DFT results

BiSBr, free-standing 2D crystal, biaxially strained in plane by -1.5%
functional: GGA-PBE
mean electron mass: 0.16 m_e

ordered Ge₀.₂₅Si₀.₇₅O₂ in C2/m, +2% biaxial strain parallel to (100)
functional: GGA-PBE
mean electron mass: 0.41 m_e

ordered AlP₀.₃₇₅As₀.₆₂₅ in Pm, -3.6% axial strain in the [001] direction
functional: GGA-PBEsol
mean electron mass: 0.31 m_e

CsScSeTe in Pmm2
functional: GGA-PBE
remark: doubtful
mean electron mass: 1.95 m_e

Al4As3Sb in Cm, +0.5% biaxial strain in the (010) plane
functional: GGA-PBEsol
mean electron mass: 0.10 m_e

Cu3TeS3Cl in R3m, +3% biaxial strain in the (0001) plane, other dimensions held
functional: WC
mean electron mass: 0.33 m_e

CuPt-ordered Ga₀.₅Al₀.₅As, +0.75% axial strain in the [0001] direction
functional: r2SCAN meta-GGA
mean electron mass: 0.09 m_e

Li₈HfO₆ in R3̄
functional: GGA-PBE
remark: doubtful
mean electron mass: 1.59 m_e

ordered Rb₀.₅Na₀.₅O₄Br in R3m
functional: DFT-LDA
mean electron mass: 0.54 m_e

ordered Sn₀.₅Ge₂.₅N₄ in R3̄m, +1% axial strain in the [11̄00] direction
functional: GGA-PBE
mean electron mass: 0.15 m_e

CaCdF₄ in R3̄m
functional: GGA-PBE
mean electron mass: 0.56 m_e

AgBP₂S₆, free-standing 2D crystal, biaxially strained in plane by +0.75%
functional: GGA-PBEsol
mean electron mass: 0.66 m_e

ordered Hf₀.₇₅Zr₀.₂₅O₂ in P4̄m2, +2% biaxial strain parallel to (100)
functional: GGA-PBE
remark: doubtful
mean electron mass: 1.15 m_e

In4Se3S in P3m1
functional: PBE+D3
mean electron mass: 0.08 m_e

SrPbZr₂O₆ in P4/mmm
functional: optB88-vdW
remark: doubtful
mean electron mass: 0.87 m_e

LaYGa₂O₆ in P4/mmm
functional: GGA-PBEsol
mean electron mass: 0.54 m_e